Computed values

[DFT (LDA)] wurtzite GaN in which Mg replaces 8.33% of the cations and O replaces 8.33% of the anions, zero stress, one Ga44Mg4N44O4 SQS supercell, coherent switching path through the planar layered-hexagonal structure (remark: not checked against measurements): activation barrier for ferroelectric switching = 408.4 meV per formula unit, end-point energy difference of the switching path (final minus initial) at fixed dopant arrangement = 0.2 meV per formula unit
[DFT-r2SCAN] polar orthorhombic (Pca21) HfO2 with Y on 3.12% of the cation sites and Nb on 3.12% of the cation sites, stress-free, one quasi-random Hf30YNbO64 cell, uniform polarization reversal through the tetragonal structure (remark: not checked against measurements): activation barrier for ferroelectric switching = 73.4 meV per formula unit, end-point energy difference of the switching path (final minus initial) at fixed dopant arrangement = -1.6 meV per formula unit, spontaneous polarisation along c, taken as half the switched charge = 51.7 μC cm⁻²
[r2SCAN+rVV10] Al0.67Sc0.33N (wurtzite), La content 16.7% of cation sites, zero stress, one Al24Sc16La8N48 SQS supercell, coherent switching path through the planar layered-hexagonal structure (remark: not checked against measurements): activation barrier for ferroelectric switching = 150.9 meV per formula unit, end-point energy difference of the switching path (final minus initial) at fixed dopant arrangement = 2.8 meV per formula unit, spontaneous polarisation along c, taken as half the switched charge = 95.9 μC cm⁻²
[DFT-r2SCAN] wurtzite GaN with Zn on 8.33% of the cation sites and Hf on 8.33% of the cation sites, stress-free, one quasi-random Ga40Zn4Hf4N48 cell, uniform polarization reversal through the layered hexagonal structure (remark: not checked against measurements): activation barrier for ferroelectric switching = 370.0 meV per formula unit, end-point energy difference of the switching path (final minus initial) at fixed dopant arrangement = 1.1 meV per formula unit, spontaneous polarisation along c, taken as half the switched charge = 127.0 μC cm⁻²
[HSE06 on r2SCAN+rVV10 geometries] polar orthorhombic (Pca21) Hf0.5Zr0.5O2 with Ca on 3.12% of the cation sites and compensating vacancies on 1.56% of the O sites, (111) film at -2% biaxial strain, one quasi-random Zr16Hf15CaO63 cell, uniform polarization reversal with the polar and spacer layers swapping roles (remark: not checked against measurements): activation barrier for ferroelectric switching = 38.4 meV per formula unit
[r2SCAN+rVV10] ZrO2 (polar orthorhombic Pca2₁) doped with Ba on 3.12% of the cation sublattice and charge-balanced by vacancies on 1.56% of O sites, (111) layer under equibiaxial strain of +1%, one Zr31BaO63 special quasi-random cell, domain-wall-free switching through Pbcm with oxygen displaced across the cation layers (remark: not checked against measurements): activation barrier for ferroelectric switching = 132.5 meV per formula unit, end-point energy difference of the switching path (final minus initial) at fixed dopant arrangement = 1.6 meV per formula unit, spontaneous polarisation along c, taken as half the switched charge = 65.2 μC cm⁻², spontaneous polarization P_s perpendicular to the film plane = 37.5 μC cm⁻²
[DFT-PBEsol] wurtzite AlN with 25% Ca and 25% Si on the cation sublattice, zero pressure, single Al24Ca12Si12N48 SQS realization, lowest switching path found with all atoms free to move independently, 48 f.u. (remark: not checked against measurements; the path passes a structure below both polar states): activation barrier for ferroelectric switching = 26.6 meV per formula unit
[HSE06 on r2SCAN+rVV10 geometries] polar orthorhombic Hf0.5Zr0.5O2 whose cation sites are 12.5% Gd and 6.25% Ce, with 3.12% of the O sites vacant to compensate, stress-free, single Hf13Zr13Gd4Ce2O62 special quasirandom structure, collective polarization reversal through the Pbcm intermediate with oxygen crossing the cation planes (remark: not checked against measurements; the polar phase is strongly distorted; a more distorted form of the stress-free polar phase is lower): activation barrier for ferroelectric switching = 154.8 meV per formula unit